Within a learned potential, quasi-harmonic to first order, on a structure that the potential relaxed and DFT didn't, Sn3La4 (space group I-43d, #220) is found to have a direction-averaged linear CTE at 300 K (MLIP) of 10.0 10⁻⁶/K, an average linear CTE (300–1000 K, MLIP) of 10.1 10⁻⁶/K, an average Grüneisen parameter at 300 K from a machine-learning potential of 1.32, a thermal pressure coefficient αK_T at 300 K (MLIP) of 1.63 MPa/K, a MLIP-predicted coefficient of thermal expansion α_a at 300 K of 10.0 10⁻⁶/K and a MLIP-predicted axial thermal expansion coefficient α_b at 300 K of 10.0 10⁻⁶/K. Co2ScGe2 (space group I4/mmm, #139) was studied in r²SCAN, for the best-conducting or the mean polarisation (remark: above a zero of ε1 at 1.06 eV that is too damped to count), where its lowest plasmon energy (best-conducting or mean polarization) equals 17.82 eV. Within r²SCAN+U, NiLi2F6 (space group P-31m, #162) (temperature: 300) is found to have a lattice thermal conductivity along the most conductive direction at 300 K (BTE, r2SCAN) of 3.72 W/(m·K), a κ_lat along the lowest-conductivity axis (T = 300 K, BTE, r²SCAN) of 2.85 W/(m·K), a ratio of largest to smallest principal lattice thermal conductivity at 300 K from the phonon Boltzmann equation at the r²SCAN level of 1.31, a κ_L (avg., isotopically pure, 300 K, r2SCAN-BTE) of 3.16 W/(m·K), an average frequency-normalised phonon broadening at 300 K at the r2SCAN level of 5.5 % and a Λ at κ_cum/κ_L = 0.5 (r2SCAN phonon BTE, 300 K) of 7.9 nm. MoLi2O4 (space group Pmn2_1, #31) was studied in r²SCAN, of the electrons alone, at long wavelengths, where its birefringence δ equals 0.038 and its optical index n equals 1.683. Within DFT (PBEsol), Ta2SnNaS4 (space group P3m1, #156) is found to have a resistivity ρ at 300 K of 41.2 uOhm cm. Within r²SCAN+rVV10, LuSe3 (space group P4/nmm, #129) is found to have a density of 7.49 g/cm^3, an energy above the convex hull of competing phases of 42 meV atom⁻¹, a cohesive energy per atom of 4.44 eV/atom and a Fermi-level density of states of 0.15 per eV per atom. Within GLLB-SC, TiMg2S4 (space group Cmmm, #65) is found to have a calculated offset of the lowest direct bandgap above the fundamental bandgap with the GLLB-SC functional of 0.00 eV. CuRhH2 (space group P3m1, #156) was studied in r2SCAN meta-GGA, where its E_f equals 0.04 eV/atom. Within r2SCAN meta-GGA, Li7SbS6 (space group R3, #146) is found to have a net magnetization of 0.00 μB per atom. Within HSE06 hybrid DFT, Na6H(CN2)2F (space group P-3m1, #164) is found to have a mean atomic volume of 13.8 Å3/atom. Within strained cells' stresses (r²SCAN+rVV10), β-InSe is found to have an input longitudinal modulus for the AMSET calculation of 48 GPa. Li2PtSe2 (space group Cmc21) was studied in r²SCAN+rVV10, where its E_f equals -0.93 eV/atom.